Calculated properties

HSE06@PBE gives AlAs$_3$In$_2$ [P3m1] a calculated direct band gap of 0.902 eV.

CHGNet 0.3.0 (machine-learned potential) gives Br$_3$Li$_6$N [I4/m] (uniaxial ε_[100] = -4.5%, ε$_⊥$ = 0) a strain energy E$_s$ of 3.021 meV atom⁻¹ and a σ$_{uniaxial}$ (tensile > 0) of -1.226 GPa.